Simulation summary

When the point defect O_N (site 2 of 3) in HfTi4N5 in R-3m (substituted fraction x = 1/20) is calculated with SevenNet-0 (machine-learned potential), the substitution energy is -1.32 eV.